A15 Ta by PBEsol+SOC → density of states within about 0.2 eV of the Fermi energy 1.089 states/eV per atom
AlCu3Ni3Pt in R3m by HSE06 → density of states within about 0.2 eV of the Fermi energy 0.344 states/eV per atom
ZnLa3O in Pm-3m by WC → density of states within about 0.2 eV of the Fermi energy 0.689 states/eV per atom
Co3Nb3Ge2Si in P-62m, same cell size and shape as Nb3Ru3Ge2Si by PBEsol → density of states within about 0.2 eV of the Fermi energy 0.919 states/eV per atom, spin polarization around the Fermi energy -1.49 %, maximum local spin moment 0.607 Bohr magnetons
ordered Al0.5In0.5N in P21/m by v2-sregTM → density of states within about 0.2 eV of the Fermi energy 0.199 states/eV per atom
InPd2Hf in P4/mmm, uniaxially strained by +1.5% along [100] by MS-PBEl → density of states within about 0.2 eV of the Fermi energy 0.475 states/eV per atom, mean Fermi velocity ⟨v_F⟩ 4.399 10⁵ m/s, strain-induced change in total energy 0.944 meV/atom, uniaxial stress (+ tensile, − compressive) 0.961 GPa
ordered Si2.5Ge0.5C2 in Imm2, uniaxially strained by -1% along [100] by PBEsol → density of states within about 0.2 eV of the Fermi energy 0.096 states/eV per atom, strain-induced change in total energy 0.967 meV/atom, uniaxial stress (+ tensile, − compressive) -2.943 GPa
B2 HfRu in Pm-3m, +1.5% uniaxial strain along [111] by PBEsol → density of states within about 0.2 eV of the Fermi energy 0.232 states/eV per atom, mean Fermi velocity ⟨v_F⟩ 7.099 10⁵ m/s, strain-induced change in total energy 2.474 meV/atom, uniaxial stress (+ tensile, − compressive) 3.227 GPa
PtRhFe in P4/nmm by PBEsol → density of states within about 0.2 eV of the Fermi energy 1.092 states/eV per atom, spin polarization around the Fermi energy 12.09 %, maximum local spin moment 2.653 Bohr magnetons, MCA energy (positive for easy-axis anisotropy) 0.162 meV/atom, magneto-crystalline anisotropy energy (MAE) per volume (positive values favour an easy axis) 1.946 MJ/m³, M_orb for the most magnetic atomic species 0.059 Bohr magnetons
NbFePb2O6 in Fm-3m by optB86b-vdW+SOC (remark: not the ground state) → density of states within about 0.2 eV of the Fermi energy 0.187 states/eV per atom, maximum local spin moment 3.919 Bohr magnetons, magnitude of the largest atomic orbital magnetic moment 0.027 Bohr magnetons [measured: PbFe0.5Nb0.5O3 (alloy, rhombohedral perovskite, R3): ordered moment = 2.55 μB (polycrystal, for Fe, 4.2 K, neutron diffraction)]
Pt7Si in Fm-3m by r2SCAN → density of states within about 0.2 eV of the Fermi energy 1.024 states/eV per atom, arithmetic mean of the Voigt and Reuss shear moduli 52.64 GPa, E_VRH 148.0 GPa, second-order elastic constant C11 327.8 GPa, second-order elastic constant C12 229.5 GPa, second-order elastic constant C44 55.11 GPa
ordered Ge0.5Sn2.5C in Pm by PBEsol (remark: doubtful: the k-mesh, or the interpolation on it, may be too coarse) → density of states within about 0.2 eV of the Fermi energy 0.441 states/eV per atom
Ta2MoSe3Te3 in P3m1 by HSE06 → density of states within about 0.2 eV of the Fermi energy 0.385 states/eV per atom
CoMoWTi in Imm2 by r2SCAN → density of states within about 0.2 eV of the Fermi energy 0.712 states/eV per atom, mean Fermi velocity ⟨v_F⟩ 3.967 10⁵ m/s, spin polarization around the Fermi energy 23.18 %, arithmetic mean of the Voigt and Reuss shear moduli 85.42 GPa, E_VRH 226.4 GPa, maximum local spin moment 1.626 Bohr magnetons
Zn2HgBa in R3m by OFR2 → density of states within about 0.2 eV of the Fermi energy 0.744 states/eV per atom, mean Fermi velocity ⟨v_F⟩ 4.331 10⁵ m/s
In3S4 in C2/m by HSE06 → density of states within about 0.2 eV of the Fermi energy 0.137 states/eV per atom
BiNiO3 in Pm-3m by WC → density of states within about 0.2 eV of the Fermi energy 0.339 states/eV per atom, relative total energy (R-3c phase taken as zero) 81.39 meV/atom
Lu2Mo2C3 in C2/m, -0.75% biaxial strain in the (001) plane by SCAN → density of states within about 0.2 eV of the Fermi energy 0.292 states/eV per atom
LuFeNO in P4/mmm by LDA+U → density of states within about 0.2 eV of the Fermi energy 0.479 states/eV per atom, mean Fermi velocity ⟨v_F⟩ 2.796 10⁵ m/s, spin polarization around the Fermi energy -99.85 %, maximum local spin moment 3.656 Bohr magnetons
SnGd3C in Pm-3m, same cell size and shape as Gd3SnO by optPBE-vdW → density of states within about 0.2 eV of the Fermi energy 0.508 states/eV per atom, spin polarization around the Fermi energy -18.52 %, maximum local spin moment 6.825 Bohr magnetons
Al2Co4NiCr in R-3m by LDA+SOC → density of states within about 0.2 eV of the Fermi energy 1.314 states/eV per atom, maximum local spin moment 1.259 Bohr magnetons, magnitude of the largest atomic orbital magnetic moment 0.043 Bohr magnetons
fluorite-type FeSi2, strained +1.5% in shear between [110] and [001] by HSE06 → density of states within about 0.2 eV of the Fermi energy 0.598 states/eV per atom, mean Fermi velocity ⟨v_F⟩ 6.723 10⁵ m/s
Pd3In4 in C2/m, on the lattice of Au3In4 by LDA → density of states within about 0.2 eV of the Fermi energy 0.467 states/eV per atom
Al3CoPt2 in P4/mmm by PBEsol → density of states within about 0.2 eV of the Fermi energy 0.511 states/eV per atom, arithmetic mean of the Voigt and Reuss shear moduli 71.77 GPa, E_VRH 192.5 GPa, second-order elastic constant C11 295.9 GPa, second-order elastic constant C12 131.8 GPa, second-order elastic constant C13 179.3 GPa
FeMn3B3C in Pm, biaxially strained by +2.4% in the (001) plane, cell otherwise fixed by HISS → density of states within about 0.2 eV of the Fermi energy 0.186 states/eV per atom, spin polarization around the Fermi energy -2.20 %, maximum local spin moment 3.253 Bohr magnetons
In3Ni2 in P-3m1 by MS1 → density of states within about 0.2 eV of the Fermi energy 0.315 states/eV per atom
Ir5Cr in P-62m by PBEsol → density of states within about 0.2 eV of the Fermi energy 0.805 states/eV per atom
NiV in I41/amd by r2SCAN+rVV10 → density of states within about 0.2 eV of the Fermi energy 0.833 states/eV per atom, mean Fermi velocity ⟨v_F⟩ 2.812 10⁵ m/s, spin polarization around the Fermi energy 33.07 %, maximum local spin moment 1.130 Bohr magnetons, total energy with respect to the CsCl structure type -62.65 meV/atom
AlRu7 in Fm-3m by N12 (remark: doubtful) → density of states within about 0.2 eV of the Fermi energy 1.196 states/eV per atom
RuP in Pnma, P = 12 GPa by r2SCAN → density of states within about 0.2 eV of the Fermi energy 0.483 states/eV per atom
Zn2Pu in Fd-3m by PBEsol+SOC → density of states within about 0.2 eV of the Fermi energy 1.736 states/eV per atom, maximum local spin moment 4.757 Bohr magnetons, magnitude of the largest atomic orbital magnetic moment 2.096 Bohr magnetons
Pt2In3 in P-3m1, -4.5% uniaxial strain along [0001], other dimensions held by vdW-DF3-opt2 → density of states within about 0.2 eV of the Fermi energy 0.237 states/eV per atom